{"compound": "low-density a-InGaZnO4 (ρ = 5.53 g/cm³)", "system": "Ga atom (bonded to 4 O; 3.99 Å from the defect) at interstitial H (charge -1; as a hydroxyl; nearest metals Zn at 2.4 Å, Ga at 2.5 Å, In at 2.5 Å, In at 2.8 Å and Ga at 3.2 Å)", "method": "HSE06 on r2SCAN geometries", "remark": "such values missed their lab check; a learned potential made the glass; metals trap two of the electrons, and in HSE06 such forms are almost never as stable as charge +1; includes a lasting rearrangement of the glass", "quadrupole coupling C_Q of ⁷¹Ga [MHz]": -24.0}